formula & space group & system & method & lowest optical phonon at the zone centre (negative if imaginary) [cm⁻¹] \\
\hline
tin sulfide SnS$_2$ & - & sheet, +3% biaxial strain in its plane & DFT-PBE & 177.7 \\
HfSi$_4$C$_5$ & Cm & - & GFN1-xTB (tight binding) & 92.57 \\
ordered AlP$_{0.75}$As$_{0.25}$ & Amm2 & - & MACE-MPA-0+D3(BJ) (machine-learned potential) & 86.83 \\
MoWS$_2$Se$_2$ & P$\bar{6}$m2 & - & GFN1-xTB (tight binding) & 20.20 \\
ordered In$_{0.75}$Ga$_{0.25}$Te & I422 & - & MACE-MPA-0 (machine-learned potential) & -30.51 \\
HfTe2 & P-3m1 & - & PBE+D3(BJ) & 102.8 \\
Zn$_2$Cd$_2$S$_3$Se & P3m1 & +1.5% biaxial strain in the (0001) plane & PET-OMAD-S (machine-learned potential) & 31.21 \\
ordered In$_{0.25}$Ga$_{0.75}$Se & P3m1 & - & PET-OMat-S+D3(BJ) (machine-learned potential) & 19.16 \\
manganese cobalt gold phosphide Mn$_2$CoAuP$_2$ & Pmn2$_1$ & - & PET-OMat-S (machine-learned potential) & 13.91 \\
SiO$_2$ & I4$_1$/amd & -2.4% uniaxial strain along [100] & non-SCC DFTB (tight binding) & 372.4 \\
barium tin nitride BaSnN$_3$ & Pm$\bar{3}$m & at 1.5 GPa & PET-MAD-S 1.6 (machine-learned potential) & 129.5 \\
CuPt-ordered In$_{0.5}$Ga$_{0.5}$As & - & +2.4% biaxial strain in the (0001) plane & DFT-PBEsol & 47.92 \\